First-principles data

Within r²SCAN+rVV10, K₂Na₂ThSe₄ (#12) is found to have a hole effective mass along [010] of 1.0 mₑ, a hole effective mass mh* at 6° from the (001) normal of 2.7 mₑ and a hole eff. mass (6° from a) of 19 mₑ.